- MgMn3Ru3As4 [P-6m2]: r2SCAN meta-GGA Mn 3d partial density of states at the Fermi level per eV per Mn atom 0.18, Ru 4d partial density of states at the Fermi level per eV per Ru atom 0.67, As 4s partial density of states at the Fermi level per eV per As atom 0.032, As 4p partial density of states at the Fermi level per eV per As atom 0.16
- Ag₂AlAu₄Y [R-3m]: r2SCAN meta-GGA Y 4d partial density of states at the Fermi level per eV per Y atom 0.58, Ag 4d partial density of states at the Fermi level per eV per Ag atom 0.043, Au 5d partial density of states at the Fermi level per eV per Au atom 0.055, Al 3p partial density of states at the Fermi level per eV per Al atom 0.27
- Al₃BaZn₂ [P6/mmm]: r2SCAN meta-GGA Ba 5d partial density of states at the Fermi level per eV per Ba atom 0.47, Zn 3d partial density of states at the Fermi level per eV per Zn atom 0.013, Al 3p partial density of states at the Fermi level per eV per Al atom 0.34
- BFe [I4₁/amd]: r2SCAN meta-GGA Fe 3d partial density of states at the Fermi level per eV per Fe atom 0.68, B 2p partial density of states at the Fermi level per eV per B atom 0.13
- AgLa₂Sc [P4mm]: r2SCAN meta-GGA La 5d partial density of states at the Fermi level per eV per La atom 0.85, La 4f partial density of states at the Fermi level per eV per La atom 0.10, Sc 3d partial density of states at the Fermi level per eV per Sc atom 0.88, Ag 4d partial density of states at the Fermi level per eV per Ag atom 0.046
- GeMnO [Pmn2₁]: r2SCAN meta-GGA Mn 3d partial density of states at the Fermi level per eV per Mn atom 0.18, Ge 4s partial density of states at the Fermi level per eV per Ge atom 0.055, Ge 4p partial density of states at the Fermi level per eV per Ge atom 0.21, O 2p partial density of states at the Fermi level per eV per O atom 0.056
- Mn₂O₉RuSr₃ [P-3m1]: r²SCAN+U Sr 4d partial density of states at the Fermi level per eV per Sr atom 0.001, Mn 3d partial density of states at the Fermi level per eV per Mn atom 0.39, Ru 4d partial density of states at the Fermi level per eV per Ru atom 0.062, O 2p partial density of states at the Fermi level per eV per O atom 0.050
- InPdZr₆ [I4/mmm]: r2SCAN meta-GGA Zr 4d partial density of states at the Fermi level per eV per Zr atom 0.73, Pd 4d partial density of states at the Fermi level per eV per Pd atom 0.11, In 5s partial density of states at the Fermi level per eV per In atom 0.016, In 5p partial density of states at the Fermi level per eV per In atom 0.40
- In₅Ir [Pmma]: r2SCAN meta-GGA Ir 5d partial density of states at the Fermi level per eV per Ir atom 0.35, In 5s partial density of states at the Fermi level per eV per In atom 0.079, In 5p partial density of states at the Fermi level per eV per In atom 0.23
- Ga₂SrZn₂ [I4/mmm]: r2SCAN meta-GGA Sr 4d partial density of states at the Fermi level per eV per Sr atom 0.47, Zn 3d partial density of states at the Fermi level per eV per Zn atom 0.012, Ga 4s partial density of states at the Fermi level per eV per Ga atom 0.061, Ga 4p partial density of states at the Fermi level per eV per Ga atom 0.40
- SrCa2ScSe4 [P2/m]: r²SCAN+rVV10 Sr 4d partial density of states at the Fermi level per eV per Sr atom 0.25, Ca 3d partial density of states at the Fermi level per eV per Ca atom 0.23, Sc 3d partial density of states at the Fermi level per eV per Sc atom 1.74, Se 4p partial density of states at the Fermi level per eV per Se atom 0.038
- GeIrMn₃ [P2₁3]: r2SCAN meta-GGA Mn 3d partial density of states at the Fermi level per eV per Mn atom 0.45, Ir 5d partial density of states at the Fermi level per eV per Ir atom 0.29, Ge 4s partial density of states at the Fermi level per eV per Ge atom 0.026, Ge 4p partial density of states at the Fermi level per eV per Ge atom 0.21
- Ga₄Pd₃Y₂Zn [P-4m2]: r2SCAN meta-GGA Y 4d partial density of states at the Fermi level per eV per Y atom 0.89, Pd 4d partial density of states at the Fermi level per eV per Pd atom 0.26, Zn 3d partial density of states at the Fermi level per eV per Zn atom 0.017, Ga 4s partial density of states at the Fermi level per eV per Ga atom 0.041, Ga 4p partial density of states at the Fermi level per eV per Ga atom 0.59
- MnAu2 [Pnma]: r2SCAN meta-GGA Mn 3d partial density of states at the Fermi level per eV per Mn atom 0.32, Au 5d partial density of states at the Fermi level per eV per Au atom 0.076
- Ta4GeC2Sb [P-6m2]: r2SCAN meta-GGA Ta 5d partial density of states at the Fermi level per eV per Ta atom 0.59, Ge 4s partial density of states at the Fermi level per eV per Ge atom 0.025, Ge 4p partial density of states at the Fermi level per eV per Ge atom 0.33, C 2p partial density of states at the Fermi level per eV per C atom 0.11, Sb 5s partial density of states at the Fermi level per eV per Sb atom 0.023, Sb 5p partial density of states at the Fermi level per eV per Sb atom 0.28
- Mn₂Mo [P6₃/mmc]: r2SCAN meta-GGA Mo 4d partial density of states at the Fermi level per eV per Mo atom 0.85, Mn 3d partial density of states at the Fermi level per eV per Mn atom 0.62
- Bi₃Ti₄ [I-43d]: r2SCAN meta-GGA Ti 3d partial density of states at the Fermi level per eV per Ti atom 0.80, Bi 6s partial density of states at the Fermi level per eV per Bi atom 0.005, Bi 6p partial density of states at the Fermi level per eV per Bi atom 0.086
- Sc3RhO [I4/mcm]: r2SCAN meta-GGA Sc 3d partial density of states at the Fermi level per eV per Sc atom 0.84, Rh 4d partial density of states at the Fermi level per eV per Rh atom 0.41, O 2p partial density of states at the Fermi level per eV per O atom 0.026
- S₃Se₄SiY₈ [R-3m]: r2SCAN meta-GGA Y 4d partial density of states at the Fermi level per eV per Y atom 0.66, Si 3p partial density of states at the Fermi level per eV per Si atom 0.11, Se 4p partial density of states at the Fermi level per eV per Se atom 0.084, S 3p partial density of states at the Fermi level per eV per S atom 0.054
- GeMg₂Ni₃ [P6₃/mmc]: r2SCAN meta-GGA Ni 3d partial density of states at the Fermi level per eV per Ni atom 0.46, Ge 4s partial density of states at the Fermi level per eV per Ge atom 0.048, Ge 4p partial density of states at the Fermi level per eV per Ge atom 0.38
- Sc5TiGa6 [C2/m]: r2SCAN meta-GGA Sc 3d partial density of states at the Fermi level per eV per Sc atom 0.64, Ti 3d partial density of states at the Fermi level per eV per Ti atom 0.82, Ga 4s partial density of states at the Fermi level per eV per Ga atom 0.027, Ga 4p partial density of states at the Fermi level per eV per Ga atom 0.20
- YMnS3 [Pnma]: r2SCAN meta-GGA Y 4d partial density of states at the Fermi level per eV per Y atom 0.053, Mn 3d partial density of states at the Fermi level per eV per Mn atom 0.21, S 3p partial density of states at the Fermi level per eV per S atom 0.15
- Au₃CuMg₄ [R-3m]: r2SCAN meta-GGA Cu 3d partial density of states at the Fermi level per eV per Cu atom 0.055, Au 5d partial density of states at the Fermi level per eV per Au atom 0.046
- Ru₇Sb₆Yb₄ [Im-3m]: r2SCAN meta-GGA Yb 5d partial density of states at the Fermi level per eV per Yb atom 0.22, Yb 4f partial density of states at the Fermi level per eV per Yb atom 1.72, Ru 4d partial density of states at the Fermi level per eV per Ru atom 0.75, Sb 5s partial density of states at the Fermi level per eV per Sb atom 0.005, Sb 5p partial density of states at the Fermi level per eV per Sb atom 0.21
- MnNi₉V₂ [P4/mmm]: r2SCAN meta-GGA V 3d partial density of states at the Fermi level per eV per V atom 0.95, Mn 3d partial density of states at the Fermi level per eV per Mn atom 0.064, Ni 3d partial density of states at the Fermi level per eV per Ni atom 0.21
- Ba₄LaSr₁₅ [P4/mmm]: r2SCAN meta-GGA Ba 5d partial density of states at the Fermi level per eV per Ba atom 0.87, Sr 4d partial density of states at the Fermi level per eV per Sr atom 0.64, La 5d partial density of states at the Fermi level per eV per La atom 2.16, La 4f partial density of states at the Fermi level per eV per La atom 0.057
- ScRhZnGa [F-43m]: r2SCAN meta-GGA Sc 3d partial density of states at the Fermi level per eV per Sc atom 0.50, Rh 4d partial density of states at the Fermi level per eV per Rh atom 0.43, Zn 3d partial density of states at the Fermi level per eV per Zn atom 0.009, Ga 4s partial density of states at the Fermi level per eV per Ga atom 0.034, Ga 4p partial density of states at the Fermi level per eV per Ga atom 0.21
- S₄SbZr [C2/m]: r²SCAN+rVV10 Zr 4d partial density of states at the Fermi level per eV per Zr atom 0.47, Sb 5s partial density of states at the Fermi level per eV per Sb atom 0.41, Sb 5p partial density of states at the Fermi level per eV per Sb atom 0.030, S 3p partial density of states at the Fermi level per eV per S atom 0.24
- ordered Pd₃Sn₀.₇₅Ge₀.₂₅ [P4/mmm]: r2SCAN meta-GGA Pd 4d partial density of states at the Fermi level per eV per Pd atom 0.25, Sn 5s partial density of states at the Fermi level per eV per Sn atom 0.047, Sn 5p partial density of states at the Fermi level per eV per Sn atom 0.051, Ge 4s partial density of states at the Fermi level per eV per Ge atom 0.008, Ge 4p partial density of states at the Fermi level per eV per Ge atom 0.046
- BiS₄Y₅ [C2/m]: r2SCAN meta-GGA Y 4d partial density of states at the Fermi level per eV per Y atom 0.74, Bi 6s partial density of states at the Fermi level per eV per Bi atom 0.007, Bi 6p partial density of states at the Fermi level per eV per Bi atom 0.15, S 3p partial density of states at the Fermi level per eV per S atom 0.068
- Ge₆Mn₄Y [I-42m]: r2SCAN meta-GGA Y 4d partial density of states at the Fermi level per eV per Y atom 0.20, Mn 3d partial density of states at the Fermi level per eV per Mn atom 0.49, Ge 4s partial density of states at the Fermi level per eV per Ge atom 0.020, Ge 4p partial density of states at the Fermi level per eV per Ge atom 0.15
- Au₂Ga₉Y₃ [Immm]: r2SCAN meta-GGA Y 4d partial density of states at the Fermi level per eV per Y atom 0.54, Au 5d partial density of states at the Fermi level per eV per Au atom 0.080, Ga 4s partial density of states at the Fermi level per eV per Ga atom 0.053, Ga 4p partial density of states at the Fermi level per eV per Ga atom 0.16